## decomposition of SiFCH3* into SiCH3* and F* over Ni/Si-terminated NiSi(010) (lattice constants ordered b < a < c)
rev-vdW-DF2 results
remark: not checked against measurements
reaction energy for separately adsorbed reactants and products: -0.38 eV